Simulation summary

Calculations on Heusler Co₂FeIn with r²SCAN yield a density of 9.14 g/cm³, an energy above competing phases of 150 meV/atom, a cohesive energy of 4.09 eV/atom and a states at Fermi level of 0.60 per eV per atom.
Calculations on alpha-BaZn₂As₂ (Pnma, No. 62) with r²SCAN yield a density of 5.99 g/cm³, an energy above competing phases of -113 meV/atom and a cohesive energy of 2.98 eV/atom.